r2SCAN+rVV10 run on Ta7Se2S in Cm, no. 8 finished: ΔEf = -0.5 eV/atom
r2SCAN run on GaZn2Au2Cu in P-3m1, no. 164 finished: ΔEf = -0.1 eV/atom
r2SCAN run on TaIO5 in Pm, no. 6 finished: ΔEf = -1.6 eV/atom
r2SCAN run on W2TaTi3C6 in P6_3mc, no. 186 finished: ΔEf = -0.7 eV/atom